{"compound": "monoclinic LiTi₂N₃", "space_group": "C2/m", "method": "r²SCAN", "shear modulus G [GPa]": 164.7, "E [GPa]": 392}
{"compound": "tetragonal Rh₂MoO₆", "space_group": "P4₂/mnm", "method": "r²SCAN+U", "shear modulus G [GPa]": 101, "E [GPa]": 269}
{"compound": "Ni3As", "space_group": "I4/mmm", "method": "GGA-PBEsol", "shear modulus G [GPa]": 77, "E [GPa]": 205}
{"compound": "orthorhombic Na₃Fe₂CoAs₃", "space_group": "Pmmn", "method": "r²SCAN", "shear modulus G [GPa]": 30, "E [GPa]": 74}
{"compound": "tetragonal Ac₄SbS₃", "space_group": "I4/mmm", "method": "r²SCAN", "shear modulus G [GPa]": 35, "E [GPa]": 89}
{"compound": "monoclinic Si₃C₁₃", "space_group": "P2", "method": "r²SCAN+rVV10", "shear modulus G [GPa]": 139, "E [GPa]": 345}
{"compound": "Ba3Ta2Si2N8", "space_group": "Pca21", "method": "r²SCAN", "shear modulus G [GPa]": 44, "E [GPa]": 112}
{"compound": "tetragonal LiBaO", "space_group": "P4/nmm", "method": "r²SCAN", "shear modulus G [GPa]": 19, "E [GPa]": 48}
{"compound": "orthorhombic Ta₂MoTc₂", "space_group": "Cmmm", "method": "r²SCAN", "shear modulus G [GPa]": 137, "E [GPa]": 353}
{"compound": "trigonal Mg₁₄Ti₇O₁₂N₉", "space_group": "P-3m1", "method": "GGA-PBEsol", "shear modulus G [GPa]": 149, "E [GPa]": 356}
{"compound": "orthorhombic MgMnV(BO₃)₂", "space_group": "Pnn2", "method": "r²SCAN", "shear modulus G [GPa]": 68, "E [GPa]": 177}
{"compound": "Rh3Ga7", "space_group": "Im-3m", "method": "r²SCAN", "shear modulus G [GPa]": 25, "E [GPa]": 71}